Simulation summary

β-Ta2N; DFT-r2SCAN; modulus of rigidity (G): 162 GPa; Young's modulus: 413 GPa; vs lab value: Ta2N (P63/mmc): Young's modulus 350 GPa (as-sputtered, less dense than annealed film, on sapphire, nanoindentation)
Zr4BN3 [R-3m], rich: N; DFT-r2SCAN; surface energy γ of the lowest-energy face in its most stable termination at the nitrogen-rich limit: 1.49 J/m²
BaSiN2 [Cmce], neutral missing silicon atom, under silicon-rich conditions; DFT-r2SCAN; E_form: 8.85 eV
Y2ZnGe3 [Pnma]; DFT-r2SCAN; ρ_calc: 6.09 g/cm^3; energy relative to competing phases: 4 meV per atom; cohesive energy of the solid: 4.29 eV/atom; electronic density of states at the Fermi level N(EF): 0.17 per eV per atom
MnCu8 [I4/mmm], (301) surface; RPBE; adsorption energy of atomic hydrogen at the GGA-RPBE level: -0.20 eV
ordered Mg0.75Zn0.25S [P-43m]; DFT-r2SCAN; ρ_calc: 2.54 g/cm^3; energy relative to competing phases: 32 meV per atom; cohesive energy of the solid: 3.76 eV/atom
Ca3MgSe4 [Cmmm]; r2SCAN+rVV10; compression modulus: 57 GPa
TiPdSb [F-43m], no spin; r2SCAN+rVV10; formation enthalpy: -0.53 eV/atom